DFT results

α-quartz silica, arsenic–nitrogen complex (As_Si–N_O), charge -1, spin 1/2, about C1 symmetry, nucleus: O with 1 Si at 1.61 Å and 1 As at 1.80 Å, 1.8 Å from the atom with the most spin | HSE06 (remark: this charge is never the stable one) | oxygen-17 hyperfine interaction tensor eigenvalue closest to zero -51.3 MHz | intermediate-magnitude principal value of the ¹⁷O hyperfine tensor -51.7 MHz | ¹⁷O A-tensor eigenvalue of largest magnitude -64.5 MHz | core contribution to the ¹⁷O Fermi contact term 2.07 MHz
monoclinic hafnia, nitrogen–nitrogen complex (N_O–N_O), charge -1, spin 1/2, on the O site with 4 Hf at a mean 2.20 Å and the O site with 4 Hf at a mean 2.20 Å, about Ci symmetry, nucleus: O with 3 Hf at 2.04 to 2.15 Å, 2.97 Å from the atom with the most spin, mean of 2 alike | HSE06 (remark: this charge is never the stable one) | oxygen-17 hyperfine interaction tensor eigenvalue closest to zero -0.17 MHz | intermediate-magnitude principal value of the ¹⁷O hyperfine tensor -0.26 MHz | ¹⁷O A-tensor eigenvalue of largest magnitude -6.55 MHz | core contribution to the ¹⁷O Fermi contact term 1.62 MHz